DFT results

crystal  space group  case  theory  calculated bandgap [eV]
Mg2SnO4  C2/m  -0.75% uniaxial strain along [100]  RS-DDH  5.20